| Crystal | Symmetry | Theory | Result |
|---|---|---|---|
| SrFe2I8 | C2/m | r2SCAN+U+rVV10 | nearest neighbours (Fe–I) 2.51 Å; nearest neighbours (Sr–I) 3.26 Å |
| TiMnC | P-62m | DFT (r2SCAN) | mean interband ε2 from 800 to 2500 nm 23 |